With rev-vdW-DF2, we obtain for the reaction SiH2N(CH3)2* → N(CH3)2* + SiH2* on Si-terminated Mo3Si(110) (remark: further bonds break past the saddle) a breaking N-Si bond distance at the TS of 2.84 angstrom, a modulus of the imaginary harmonic frequency of the transition structure on a rigid slab of 133 cm-1, a Q_ads^TS (Bader, net) of -0.88 e and a zero-point vibrational energy correction to the forward reaction barrier of -0.09 eV.
With rev-vdW-DF2, we obtain for the reaction Si(CH3)2(N(C(CH3)(NCH3))(CH3))* → Me-amd* + Si(CH3)2* on Ni(111) (Me-amd: N,N'-dimethylacetamidinate) a breaking N-Si bond distance at the TS of 2.58 angstrom, a modulus of the imaginary harmonic frequency of the transition structure on a rigid slab of 146 cm-1, a Q_ads^TS (Bader, net) of -0.02 e and a zero-point vibrational energy correction to the forward reaction barrier of -0.05 eV.